Calculated properties

crystal & space group & case & theory & remark & result \\
\hline
N on O's site near the interface of amorphous Al2O3 on amorphous InGaZnO4 & - & 6.6 Å into the amorphous InGaZnO4 from interface 2, at a site bonded to 2 Ga + 1 In + 1 Zn & HSE06 hybrid DFT & one site in one model; a metastable level; the glass itself may hold the carrier; includes a wider rearrangement of the stack; not converged with the cell's size; an unsure charge correction; its depth differs with its charge; this method missed its lab check; includes rebonding & charge transition level above the a-InGaZnO$_4$ VBM for +1 → +2, at the fixed geometry of the initial charge state 0.18 eV; Franck-Condon relaxation energy in charge state +2 after the vertical transition from +1 1.75 eV; mass-weighted distortion ΔQ (+2/+1) 13.8 amu^½ Å \\
the reaction Si3H8* → SiH3SiH2SiH2* + H* on Si-terminated CoSi2(111) precovered with 6.3 CH2CHCH2 per nm² & - & 1.12 nm² cell & optB88-vdW//rev-vdW-DF2 & the same calculation in rev-vdW-DF2 missed its lab check on clean surfaces' barriers; the barrier may be too high, as the path starts above the reactants' lowest state; the surface itself rearranges; the layer rearranges into a higher form than its reference, and a lower one may exist; the search may have missed a lower arrangement of the layer; a lower path may have been missed; only an estimate, as no saddle converged & E$_{TS}$ relative to the gas-phase reactant 0.77 eV \\
amorphous In-Ga-Zn oxide (In:Ga:Zn = 10:1:1) & - & O atom (bonded to 3 In; 2.36 Å from the defect) at interstitial H (charge -1; as a hydroxyl; nearest metals In at 2.7 Å, In at 2.8 Å, Zn at 2.9 Å, In at 3.2 Å and In at 3.3 Å) & LAK on r2SCAN geometries & such values missed their lab check; a learned potential made the glass; it may ionize in a larger cell; metals trap two of the electrons, and in HSE06 such forms are almost never as stable as charge +1 & ¹⁷O NMR quadrupolar coupling parameter C_Q 3.78 MHz \\
bare NiAl(110) surface & - & surface Al atom (bonded to 6 Ni and 2 Al, and to Cl of the adsorbate; 0.1 Å above the adsorbate-free surface's top heavy atom; one of 4 alike) beside intact adsorbed NbCl5, at a coverage of 1.08/nm² & RPBE ΔSCF on r2SCAN+rVV10 geometries & its lab check passed, but had no case like this & Al 2p3/2 core-level shift with respect to the substrate line 0.38 eV \\
Al$_2$AsSb & P-4m2, tetragonal & cadmium incorporated on the aluminum sublattice (Cd$_\text{Al}$), ordered alloy & DD-RSH-CAM & a further charge may be stable; this method missed its lab check & maximum stable charge state, q$_{max}$ 0.00 e; q$_{min}$ (lowest stable charge state) -1 e \\
mixed H/Br-terminated Ge(100)-(2×1), made from the one-H-per-dimer-atom surface by replacing 6.3 H per nm² with Br & - & reaction H(surface) + 1/2 Br2(g) → Br(surface) + 1/2 H2(g), 1.28 nm² slab cell & rev-vdW-DF2//r2SCAN+rVV10 & r2SCAN+rVV10 missed its lab check on metals & average reaction energy from zero to this coverage -1.27 eV \\
4H-carborundum & - & fluorine at an interstitial site complexed with aluminum incorporated on the silicon sublattice (F$_\text{i}$–Al$_\text{Si}$), Si(h) site, total magnetization 0 μ_B (q = 0) and 1 μ_B (q = -1), metastable structure at q = 0 & HSE06 hybrid DFT & one charge is never the lowest (negative U) & charge-state transition level (-/0) referenced to the VBM 1.96 eV; charge-state transition level (-/0) under the CBM 1.18 eV \\
monoclinic gallium sesquioxide & - & interstitial oxygen complexed with hafnium incorporated on the gallium sublattice (O$_\text{i}$–Hf$_\text{Ga}$), lowest-energy configuration for each charge state & HSE06 hybrid DFT & the pair may not be bound; not checked against measurements & V$_{rel}$ (q = +2, E$_F$ = VBM) 15.7 Å³; relaxation volume (charge state +2, electron reservoir at the CBM) 30.5 Å³ \\